| formula | symmetry | functional | ab-plane hole mass [m₀] | c-axis hole mass mh,c [m₀] |
|---|---|---|---|---|
| LaIBrF | R3m | r2SCAN+rVV10 | 1.1 | 13 |